DFT results

Compound & System & Method & Effective coordination number of Ca & Mean bond distance of Ca to its bonded neighbours [Å] & Effective coordination number of Hf & Mean bond distance of Hf to its bonded neighbours [Å] & Effective coordination number of O & Mean bond distance of O to its bonded neighbours [Å] \\
\hline
polar Pca2₁ HfO2 containing Ca on 3.12% of cation sites together with compensating O-site vacancies on 1.56% of O sites & (001) film, in-plane biaxial strain -3%, a single quasi-random Hf31CaO63 configuration & r2SCAN+rVV10 & 5.8 & 2.261 & 6.7 & 2.104 & 3.4 & 2.104 \\